Compound; Symmetry; Case; Method; Remark; Energy stored in the relaxed damage [eV]
hexagonal gallium(III) nitride (GaN); #186; lattice N atom given an initial recoil energy, WZ, PKA coordinated by 4 Ga, 192 atoms, 0 K, [0.19 0.81 -1 0.17] recoil, 14° to a PKA→bonded neighbor vector, impact parameter b = 0.5 Å for Ga 1.9 Å downrange, single run, E_PKA = 20.6 eV; PBEsol on r²SCAN geometries; not checked against measurements; 5.82
disilicon dinitride oxide (Si₂N₂O); -; lattice O atom given an initial recoil energy, sinoite lattice with c < b < a, 2-fold Si-coordinated site, cell size 200 atoms, temperature 0 K, [-0.18 0.26 1] knock-on, 61° off the vector to a bonded neighbour, N atom 2.5 Å ahead with a lateral offset of 1.3 Å, one simulation with 18.8 eV transferred to the struck atom; PBEsol on r²SCAN geometries; not checked against measurements; 6.98
hafnium dioxide (HfO₂); -; lattice O atom given an initial recoil energy, baddeleyite-type monoclinic cell, a < b < c, β = 99°, recoil atom bonded to 3 Hf, 192-atom supercell at 0 K, PKA direction [0.28 -0.91 -1], 45° off the direction to a bonded neighbour, impact parameter 0.3 Å to the O atom 2.5 Å ahead, single trajectory, PKA energy 39.1 eV; PBEsol on r²SCAN geometries; not checked against measurements; 4.86
cubic gallium(III) phosphide (GaP); #216; lattice Ga atom given an initial recoil energy, E_PKA = 14.3 eV, one run, T = 0 K, 144 atoms, CN = 4 (P), initial velocity ≈3° off [110] and 38° off the PKA→bonded neighbor vector, impact parameter b = 0.2 Å to Ga 3.9 Å ahead; PBEsol on r²SCAN geometries; not checked against measurements; 5.57